We ran r2SCAN+rVV10 on Ba8Sb2Te2S3 [C2/m] and found that its bulk elastic modulus is 30 GPa.
When the (011) surface of BaNb2O6 [C2221] is calculated with r2SCAN, the surface energy is 0.95 J m⁻².
When CoPt2 [P63/mmc] is calculated with r2SCAN, the magnetic moment per atom is 0.00 Bohr magnetons per atom.
When orthorhombic zinc metasilicate [Pnma] is calculated with r2SCAN+rVV10, the calculated bandgap energy is 3.79 eV.
When Ir9HgSn8Bi2 [P-3m1] is calculated with r2SCAN, the magnetic moment per atom is 0.00 Bohr magnetons per atom.
We ran r2SCAN+U+rVV10 on rhombohedral TaCuO3 [R-3] and found that its formation energy from the elements is -2.29 eV atom⁻¹.
We ran r2SCAN on rhombohedral TcSn2La12SrO24 [R-3] and found that its bulk elastic modulus is 118 GPa.
We ran r2SCAN on tetragonal Bi3Ti4O2 [P4/mmm] (spin-unpolarized) and found that its cell volume per atom is 21.6 A^3/atom.
We ran r2SCAN on orthorhombic TiLi2N2(121) [Ibca] and found that its surface energy is 1.76 J m⁻².
When orthorhombic RbCs2TeF(001) [Imma] (another cut of the same face) is calculated with r2SCAN (remark: may be polar), the surface energy is 0.49 J m⁻².
We ran r2SCAN on monoclinic Ca5Ge2Se2S5 [P2_1/m] and found that its magnetic moment per atom is 0.00 Bohr magnetons per atom.
We ran r2SCAN on monoclinic Pd2Th3Ge4 [C2/m] and found that its density ρ is 10.06 g/cm^3, its decomposition energy ΔE_d (compound minus competing phases) is -33 meV per atom, its cohesive energy (E_coh) is 5.53 eV atom⁻¹ and its electronic DOS g(E_F) is 0.38 per eV per atom.
When interstitial H in Si3SbBr [P3m1] is calculated with r2SCAN+rVV10, against HSE06's band edges, the donor level below the CBM is 0.56 eV, the acceptor transition level relative to the valence band maximum is 0.91 eV, the depth of the defect's deepest level from the nearer band edge is 0.56 eV and the E_f(H_i⁺, E_F = E_VBM) is 0.88 eV.
When tetragonal CuZrH [P4/nmm] is calculated with r2SCAN, the magnetic moment per atom is 0.00 Bohr magnetons per atom.
When hexagonal Rh2ZrMg(10-12) [P6_3/mmc] is calculated with r2SCAN, the surface energy is 1.62 J m⁻².
We ran r2SCAN on hexagonal molybdenum monoarsenide [P-6m2] and found that its magnetic moment per atom is 0.00 Bohr magnetons per atom.
When triclinic tellurium chloride pentafluoride(011) [P1] is calculated with r2SCAN+rVV10, the surface energy is 0.09 J m⁻².
When triclinic V5La4Pb6Sr2S22 [P-1] is calculated with r2SCAN+rVV10, the cell volume per atom is 22.7 A^3/atom.
When monoclinic zinc orthovanadate [P2_1/c] is calculated with r2SCAN, the shear modulus is 27 GPa and the E is 70 GPa.
We ran r2SCAN on orthorhombic Ga2SrB2O7(110) [Cmcm] and found that its surface energy is 1.00 J m⁻².
We ran HSE06 on trigonal Li2Ge3Te2O13 [P-3] and found that its calculated E_g (direct) is 3.92 eV and its calculated E_g (with SOC) is 3.87 eV.
We ran r2SCAN on monoclinic HgCu2SiSe3S [Cm] and found that its cell volume per atom is 21.6 A^3/atom.
We ran r2SCAN on zinkosite (anhydrous zinc sulfate) and found that its bulk elastic modulus is 80 GPa.
When orthorhombic AlGd3S6(110) [Cmc2_1] is calculated with r2SCAN, the ionization potential (IP) is 5.15 eV.
We ran HSE06 on tetragonal ZrGaBa2O5F [P4mm] and found that its cell volume per atom is 13.9 A^3/atom.
When a tin dopant on an antimony site (Sn_Sb) in schafarzikite-type MgSb2O4 is calculated with the study of a defect (r2SCAN, along one configuration coordinate), the Huang-Rhys factor of the defect is 12.8.
We ran r2SCAN on La2Ir2Al [C2/c] and found that its shear modulus is 26 GPa and its E is 73 GPa.
When hexagonal cesium monoxide [P6_3/mmc] is calculated with HSE06+D3, the magnetic moment per atom is 0.00 Bohr magnetons per atom.
We ran HSE06 on monoclinic Ga12SbAs2P9 [Cm] and found that its calculated bandgap energy is 1.30 eV.
When trigonal Ti2CaN3 [P-3m1] is calculated with r2SCAN+rVV10, the γ (most stable face and termination) is 1.28 J m⁻² and the electron work function for the energetically most favorable surface orientation and termination is 2.44 eV.
We ran HSEsol on Ag16Mg7SnGe8Se32 [P1] and found that its magnetic moment per atom is 0.00 Bohr magnetons per atom.
We ran r2SCAN on triclinic Zr3HfO8 [P-1] and found that its cell volume per atom is 11.7 A^3/atom.